{"compound": "Ga(NEt2)3 adsorbed on hydroxylated α-Al2O3(0001), with 15.3 bridging OH per nm²", "system": "non-dissociative adsorption, θ = 0.73 nm⁻²", "method": "r2SCAN+rVV10", "remark": "a bond of the surface opens", "net atoms-in-molecules (Bader) charge on the adsorbate [e]": 0.01, "adsorbate-induced shift of the vacuum level [eV]": 0.48}
{"compound": "MoO adsorbed on Si-precovered Mo(321) with 16.2 Si atoms per nm²", "system": "cell cross-section 1.11 nm^2", "method": "rev-vdW-DF2", "net QTAIM charge on the adsorbate [e]": -0.75, "adsorbate-induced work function change [eV]": -0.02, "largest harmonic frequency of the adsorbed species [cm⁻¹]": 613}
{"compound": "TiBr4/H(1 ML, fcc)/Ru(0001)", "system": "non-dissociative adsorption, θ = 0.99 nm⁻²", "method": "r2SCAN+rVV10", "net atoms-in-molecules (Bader) charge on the adsorbate [e]": -0.03, "work function shift upon adsorption [eV]": -0.01}
{"compound": "BuSH adsorbed on bare Ir(111)", "system": "non-dissociative adsorption, θ = 0.98 nm⁻²", "method": "r2SCAN+rVV10", "net atoms-in-molecules (Bader) charge on the adsorbate [e]": 0.22, "work function shift upon adsorption [eV]": -1.24}
{"compound": "atomic F adsorbed on amorphous SiO2 with 4.1 Si-CH3 per nm²", "system": "coverage of 0.69 × 10¹⁴ cm⁻²", "method": "r2SCAN+rVV10", "remark": "one small patch, and a learned potential made the glass; at best metastable, as a reacted form is lower in r2SCAN+rVV10", "net atoms-in-molecules (Bader) charge on the adsorbate [e]": -0.86, "adsorbate-induced shift of the vacuum level [eV]": 0.12, "absolute Hirshfeld spin moment of the adsorbate [μ_B]": 0.01}
{"compound": "cyclo[C(C)CHCHCHCH] surface species on rhodium (111)", "method": "rev-vdW-DF2", "net QTAIM charge on the adsorbate [e]": -0.43, "change in work function due to adsorption of one adsorbate per 1.01 nm² [eV]": -0.78, "largest harmonic frequency of the adsorbed species [cm⁻¹]": 3101}